Computed values

Compound & Symmetry & Functional & Remark & Result \\
\hline
Mg2Hf4CN & No. 164 & MACE-MPA-0 (machine-learned potential) & - & C44 23.59 GPa; Poisson's ratio ν_H in the Hill approximation 0.346; polycrystalline longitudinal elastic wave velocity v_l 3.701 km/s; polycrystalline transverse sound velocity 1.794 km/s; Debye temperature from elastic wave velocities 231.0 K \\
ZrTiBSe & No. 160 & PET-OMat-S (machine-learned potential) & - & C44 112.7 GPa; Poisson's ratio ν_H in the Hill approximation 0.231; polycrystalline longitudinal elastic wave velocity v_l 6.414 km/s; polycrystalline transverse sound velocity 3.795 km/s; Debye temperature from elastic wave velocities 496.7 K \\
La2PtS & No. 166 & PET-OMat-S (machine-learned potential) & - & C44 19.82 GPa; Poisson's ratio ν_H in the Hill approximation 0.346; polycrystalline longitudinal elastic wave velocity v_l 3.447 km/s; polycrystalline transverse sound velocity 1.672 km/s; Debye temperature from elastic wave velocities 186.0 K \\
ZnHg3Se4 & No. 121 & GGA-PBEsol & - & C44 25.15 GPa; Poisson's ratio ν_H in the Hill approximation 0.358; polycrystalline longitudinal elastic wave velocity v_l 3.203 km/s; polycrystalline transverse sound velocity 1.507 km/s; Debye temperature from elastic wave velocities 168.2 K \\
Ta2VPt & No. 123 & MACE-MPA-0 (machine-learned potential) & - & C44 65.47 GPa; Poisson's ratio ν_H in the Hill approximation 0.369; polycrystalline longitudinal elastic wave velocity v_l 4.317 km/s; polycrystalline transverse sound velocity 1.968 km/s; Debye temperature from elastic wave velocities 260.5 K \\
HgZn3S2Te2 & P3m1 & Stillinger-Weber (force field) & - & C44 23.58 GPa; Poisson's ratio ν_H in the Hill approximation 0.348; polycrystalline longitudinal elastic wave velocity v_l 4.563 km/s; polycrystalline transverse sound velocity 2.204 km/s; Debye temperature from elastic wave velocities 251.7 K \\
AlB4As5 & R3m & PET-OMat-S (machine-learned potential) & - & C44 71.30 GPa; Poisson's ratio ν_H in the Hill approximation 0.197; Vickers hardness predicted by an empirical model 11.91 GPa; polycrystalline longitudinal elastic wave velocity v_l 6.656 km/s; polycrystalline transverse sound velocity 4.088 km/s; Debye temperature from elastic wave velocities 537.1 K \\
TaZrMoP3 & R3 & GGA-PBEsol & - & C44 188.8 GPa; Poisson's ratio ν_H in the Hill approximation 0.237; polycrystalline longitudinal elastic wave velocity v_l 6.647 km/s; polycrystalline transverse sound velocity 3.901 km/s; Debye temperature from elastic wave velocities 513.4 K \\
Hg4BeS4Se & R3m & MACE-MPA-0 (machine-learned potential) & - & C44 15.50 GPa; Poisson's ratio ν_H in the Hill approximation 0.358; polycrystalline longitudinal elastic wave velocity v_l 3.375 km/s; polycrystalline transverse sound velocity 1.589 km/s; Debye temperature from elastic wave velocities 182.0 K \\
Mg3Sc4Ir & No. 123 & SevenNet-l3i5 (machine-learned potential) & - & C44 33.74 GPa; Poisson's ratio ν_H in the Hill approximation 0.351; polycrystalline longitudinal elastic wave velocity v_l 3.966 km/s; polycrystalline transverse sound velocity 1.901 km/s; Debye temperature from elastic wave velocities 228.3 K \\
ZnHfO3 & R-3 & MACE-MPA-0 (machine-learned potential) & - & C44 16.32 GPa; highest phonon frequency at q = 0 for the cell used in the calculation 620.3 cm^-1; Poisson's ratio ν_H in the Hill approximation 0.423; polycrystalline longitudinal elastic wave velocity v_l 4.777 km/s; polycrystalline transverse sound velocity 1.743 km/s; Debye temperature from elastic wave velocities 258.2 K \\
BaIn2 & No. 194 & HSE & - & C44 36.80 GPa; Poisson's ratio ν_H in the Hill approximation 0.178; polycrystalline longitudinal elastic wave velocity v_l 3.335 km/s; polycrystalline transverse sound velocity 2.088 km/s; Debye temperature from elastic wave velocities 213.5 K \\
NaAgPtBr6 & No. 149 & SevenNet-0 (machine-learned potential) & - & C44 4.66 GPa; Poisson's ratio ν_H in the Hill approximation 0.354; polycrystalline longitudinal elastic wave velocity v_l 2.231 km/s; polycrystalline transverse sound velocity 1.060 km/s; Debye temperature from elastic wave velocities 113.8 K \\
Ca3ZnAl3Ga2 & No. 189 & SevenNet-0 (machine-learned potential) & - & C44 22.91 GPa; Poisson's ratio ν_H in the Hill approximation 0.320; polycrystalline longitudinal elastic wave velocity v_l 4.656 km/s; polycrystalline transverse sound velocity 2.398 km/s; Debye temperature from elastic wave velocities 287.6 K \\
Zr2VAl3 & No. 166 & PET-OMat-S (machine-learned potential) & - & C44 75.89 GPa; Poisson's ratio ν_H in the Hill approximation 0.236; polycrystalline longitudinal elastic wave velocity v_l 6.297 km/s; polycrystalline transverse sound velocity 3.702 km/s; Debye temperature from elastic wave velocities 468.0 K \\
La2Au & P-3m1 & PET-OMat-S (machine-learned potential) & - & C44 18.35 GPa; Poisson's ratio ν_H in the Hill approximation 0.356; polycrystalline longitudinal elastic wave velocity v_l 2.473 km/s; polycrystalline transverse sound velocity 1.170 km/s; Debye temperature from elastic wave velocities 121.8 K \\
PbBi2ZrO6 & No. 146 & MACE-MPA-0 (machine-learned potential) & - & C44 15.54 GPa; Poisson's ratio ν_H in the Hill approximation 0.407; polycrystalline longitudinal elastic wave velocity v_l 2.905 km/s; polycrystalline transverse sound velocity 1.151 km/s; Debye temperature from elastic wave velocities 151.9 K \\
Ga4In2As5Sb & No. 156 & PET-MAD-S 1.6 (machine-learned potential) & - & C44 25.67 GPa; Poisson's ratio ν_H in the Hill approximation 0.269; Vickers hardness predicted by an empirical model 4.710 GPa; polycrystalline longitudinal elastic wave velocity v_l 4.267 km/s; polycrystalline transverse sound velocity 2.399 km/s; Debye temperature from elastic wave velocities 269.4 K \\
CoCu4In & F-43m & GGA-PBEsol & not the ground state & C44 60.16 GPa; maximum atom-resolved spin moment 1.115 Bohr magnetons; Poisson's ratio ν_H in the Hill approximation 0.347; polycrystalline longitudinal elastic wave velocity v_l 4.801 km/s; polycrystalline transverse sound velocity 2.322 km/s; Debye temperature from elastic wave velocities 332.2 K \\
Cd2Sn2SeTe3 & No. 160 & MACE-MPA-0 (machine-learned potential) & - & C44 12.08 GPa; Poisson's ratio ν_H in the Hill approximation 0.345; polycrystalline longitudinal elastic wave velocity v_l 2.940 km/s; polycrystalline transverse sound velocity 1.429 km/s; Debye temperature from elastic wave velocities 154.7 K \\
Ta2W3Mo4 & P-3m1 & MACE-MPA-0 (machine-learned potential) & - & C44 153.8 GPa; Poisson's ratio ν_H in the Hill approximation 0.332; polycrystalline longitudinal elastic wave velocity v_l 5.855 km/s; polycrystalline transverse sound velocity 2.934 km/s; Debye temperature from elastic wave velocities 386.4 K \\
Ba2SH2 & No. 164 & PET-OMAD-S (machine-learned potential) & - & C44 18.59 GPa; Poisson's ratio ν_H in the Hill approximation 0.290; polycrystalline longitudinal elastic wave velocity v_l 3.790 km/s; polycrystalline transverse sound velocity 2.061 km/s; Debye temperature from elastic wave velocities 234.5 K \\
SrRuIrSe6 & No. 149 & SevenNet-l3i5 (machine-learned potential) & - & C44 12.83 GPa; Poisson's ratio ν_H in the Hill approximation 0.403; polycrystalline longitudinal elastic wave velocity v_l 3.427 km/s; polycrystalline transverse sound velocity 1.383 km/s; Debye temperature from elastic wave velocities 161.1 K \\
Na2Zn2GeSn & No. 187 & HSE & - & C44 19.18 GPa; Poisson's ratio ν_H in the Hill approximation 0.205; polycrystalline longitudinal elastic wave velocity v_l 3.941 km/s; polycrystalline transverse sound velocity 2.402 km/s; Debye temperature from elastic wave velocities 285.3 K \\
Ca2AuZn3 & R-3m & PET-MAD-S 1.6 (machine-learned potential) & - & C44 30.14 GPa; Poisson's ratio ν_H in the Hill approximation 0.290; polycrystalline longitudinal elastic wave velocity v_l 3.833 km/s; polycrystalline transverse sound velocity 2.086 km/s; Debye temperature from elastic wave velocities 255.8 K \\
HfZrCu & No. 123 & GGA-PBEsol & - & C44 74.33 GPa; direction-averaged ω_p 3.529 eV; ħω_p,ab 3.738 eV; intraband plasma energy for polarisation parallel to the c axis 3.067 eV; (ρλ)_avg over directions 17.70 10⁻¹⁶ Ω m²; in-plane ρλ product 15.17 10⁻¹⁶ Ω m² \\
Co2GaGe & No. 225 & HSEsol & - & C44 53.31 GPa; maximum atom-resolved spin moment 1.029 Bohr magnetons; Poisson's ratio ν_H in the Hill approximation 0.345; polycrystalline longitudinal elastic wave velocity v_l 5.242 km/s; polycrystalline transverse sound velocity 2.549 km/s; Debye temperature from elastic wave velocities 378.2 K \\
Ba2VO4 & No. 139 & HSE03 & - & C44 37.40 GPa; maximum atom-resolved spin moment 0.843 Bohr magnetons; Poisson's ratio ν_H in the Hill approximation 0.273; polycrystalline longitudinal elastic wave velocity v_l 5.251 km/s; polycrystalline transverse sound velocity 2.936 km/s; Debye temperature from elastic wave velocities 394.0 K \\
In2Al3PAs4 & No. 119 & PET-MAD-S 1.6 (machine-learned potential) & - & C44 45.60 GPa; Poisson's ratio ν_H in the Hill approximation 0.274; Vickers hardness predicted by an empirical model 5.275 GPa; polycrystalline longitudinal elastic wave velocity v_l 5.072 km/s; polycrystalline transverse sound velocity 2.832 km/s; Debye temperature from elastic wave velocities 323.4 K \\
Na2AuCl & Fm-3m & GGA-PBEsol & - & C44 2.15 GPa; Poisson's ratio ν_H in the Hill approximation 0.372 \\
CdSn3Se4 & No. 123 & PET-OMat-S (machine-learned potential) & - & C44 13.09 GPa; Poisson's ratio ν_H in the Hill approximation 0.297; polycrystalline longitudinal elastic wave velocity v_l 3.615 km/s; polycrystalline transverse sound velocity 1.942 km/s; Debye temperature from elastic wave velocities 215.7 K \\
Ti2CuAl3 & P3m1 & PET-OMat-S (machine-learned potential) & - & C44 47.82 GPa; Poisson's ratio ν_H in the Hill approximation 0.299; polycrystalline longitudinal elastic wave velocity v_l 6.113 km/s; polycrystalline transverse sound velocity 3.275 km/s; Debye temperature from elastic wave velocities 433.0 K \\